First-principles data

Within HSE06, as a correction to r²SCAN+rVV10, the hexagonal LiNbO2(11-20) surface (P63/mmc) (atoms: as cut, against: water) is found to have an E_vac − E_VBM (HSE06) of 3.35 eV and an electron affinity χ calculated with HSE06 of 0.94 eV.
Within DFT-r2SCAN, tetragonal SrAg4In8 (I4/mmm) is found to have a ρ of 7.97 g/cc, an energy relative to the most stable decomposition products of 28 meV per atom, a cohesive energy of the solid of 2.67 eV atom⁻¹ and a density of states at the Fermi energy of 0.30 per eV per atom.
Within r²SCAN+rVV10, rhombohedral MgCN2 (R-3m) is found to have a mean atomic volume of 10.7 A^3/atom.
Within DFT-r2SCAN, the tetragonal V5Si4(110) surface (P41212) is found to have a surface energy of 1.79 J m⁻².